DFT results

- monoclinic HfO2 in P21/c, interstitial Co, charge +1, spin 1, about Ci symmetry: r2SCAN on HSE06 geometries net spin on all the Co atoms 1.87 electrons, net spin on all the Hf atoms -0.05 electrons, net spin on all the O atoms 0.17 electrons
- 4H-carborundum, N–H defect pair (N$_{\mathrm{C}}$–H$_{\mathrm{i}}$), on the quasi-cubic site of C, net spin 0 μB at charge +2 and 1 μB at charge +1: DD-r2SCAN (remark: a lower electronic state was found; it has rearranged away from the named sites; one charge is never the lowest (negative U); the pair isn't bound at some charges; one vibration describes it poorly; such values missed their lab check) Huang Rhys factor (charge +2, from the geometry of charge +1) 19, effective phonon energy (charge +2, along the +2/+1 configuration coordinate) 149 meV, effective phonon energy (charge +1, along the +2/+1 configuration coordinate) 83 meV
- gas-phase reaction Rh(thd)3 → Rh(thd)2 + thd, thd: 2,2,6,6-tetramethyl-3,5-heptanedionato: r2SCAN-D4//PBE0-D3(BJ) (remark: not checked against measurements) bond dissociation enthalpy at 298 K 326.5 kJ/mol
- rhombohedral IGZO in R3m, Ir-for-In substitution (Ir$_{\mathrm{In}}$): DD-RSH-CAM (remark: spin-orbit coupling matters here, and is left out; less sure for a partly filled d or f shell; the carriers may be the host's own; a charge may not be stable; the host's gap may be too wide) transition level above valence band (+4/+2) 0.87 eV, transition level below conduction band (+4/+2) 3.60 eV